compound & space group & functional & mean nearest-neighbour (NN) distance of silver for a coordination number of 14 [Å] \\
\hline
V$_{6}$Cu$_{3}$Ag & No. 38 & DFT (r2SCAN) & 2.775 \\